r2SCAN predicts that hexagonal Au3Pd2Y3 (space group #189) has an energy of formation of -0.92 eV/atom.
r²SCAN+rVV10 predicts that tetragonal CdTl2GeTe4 (space group #121) has an energy of formation of -0.33 eV/atom.
r²SCAN+rVV10 predicts that orthorhombic Y5Ge2Te2 (space group #64) has an energy of formation of -1.23 eV/atom.
r²SCAN+rVV10 predicts that Sr3Se2S (space group Cc) has an energy of formation of -2.04 eV/atom.
r²SCAN+rVV10 predicts that LiHgI3 (space group Cmc21) has an energy of formation of -0.74 eV/atom.
In the lab, WCa3O6 (P21/c) shows a formation enthalpy of -2930.5 kJ/mol (298 K). HSE06 gives rhombohedral WCa3O6 (space group #148) an energy of formation of -2.87 eV/atom.
r²SCANh predicts that tetragonal GeV3O9 (space group #130) has an energy of formation of -2.36 eV/atom.
r²SCAN+rVV10 predicts that m-NbLaO4 has an energy of formation of -3.47 eV/atom.
r²SCAN+rVV10 gives orthorhombic FeMn3Ge2 (space group #72) an energy of formation of -0.18 eV/atom.
r²SCAN+rVV10 gives orthorhombic Ag2BaSiTe4 (space group #23) an energy of formation of -0.61 eV/atom.
r²SCAN+rVV10 predicts that HgTi5S8 (space group C2/m) has an energy of formation of -1.49 eV/atom.
r2SCAN predicts that LaCoN3 (space group P4bm) has an energy of formation of -0.15 eV/atom.
r²SCAN+rVV10 gives tetragonal ScTe4 (space group #124) an energy of formation of -0.65 eV/atom.
r²SCANh predicts that orthorhombic Al4GeS7 (space group #31) has an energy of formation of -1.05 eV/atom.
Measurements on HfSiO4 (I41/amd) find a formation enthalpy of -3.5422 eV/atom (hafnon (zircon structure), 298 K, drop solution calorimetry). r²SCAN0 gives HfSiO4 (space group I41/amd) an energy of formation of -3.53 eV/atom.
r2SCAN predicts that inverse spinel Zn2SnO4 (space group Imma) has an energy of formation of -1.72 eV/atom.
r²SCAN+rVV10 gives LaBiTe (space group P4/nmm) an energy of formation of -1.43 eV/atom.
r2SCAN gives tetragonal Zn12Y (space group #139) an energy of formation of -0.21 eV/atom.
r²SCAN+U predicts that orthorhombic AlMnSmO5 (space group #55) has an energy of formation of -3.05 eV/atom.
r2SCAN gives orthorhombic Ga3Ca7N2 (space group #65) an energy of formation of -0.70 eV/atom.
r2SCAN gives rhombohedral ZnCd4Te5 (space group #160) an energy of formation of -0.56 eV/atom.
r2SCAN gives orthorhombic CuMg2Gd (space group #63) an energy of formation of -0.14 eV/atom.
r2SCAN predicts that rhombohedral Al2Nb5C3 (space group #166) has an energy of formation of -0.62 eV/atom.
r2SCAN predicts that tetragonal TlICl4 (space group #140) has an energy of formation of -0.63 eV/atom.
r2SCAN predicts that cubic Sn7Ni3 (space group #229) has an energy of formation of 0.04 eV/atom.
r2SCAN predicts that triclinic V4SnO12 (space group #2) has an energy of formation of -2.33 eV/atom.
r2SCAN predicts that Nb4Cr2Si5 (space group Ibam) has an energy of formation of -0.53 eV/atom.
r2SCAN predicts that ScHf5N3 (space group C2/m) has an energy of formation of -1.35 eV/atom.
Experimentally, GdRh (Pm-3m) has a formation enthalpy of -140 kJ/mol (298 K, high temperature calorimetry). r2SCAN gives GdRh (space group Pm-3m) an energy of formation of -0.78 eV/atom.
r2SCAN gives hexagonal SnInBa (space group #187) an energy of formation of -0.65 eV/atom.
Experiment gives CuAsSe2 (phase not stated) a formation enthalpy of -73.8 kJ/mol (298 K, EMF). HSE06+D3 gives CuAsSe2 (space group Pnma) an energy of formation of -0.14 eV/atom.
r2SCAN predicts that monoclinic Ti2La2O7 (space group #12) has an energy of formation of -3.55 eV/atom.